According to DFT-r2SCAN, interstitial B in Al8SbAs7 (space group F-43m) (an ordered alloy) (remark: this charge state isn't settled) has a distance between B and its nearest neighbor Al in the +3 charge state of 2.15 Å.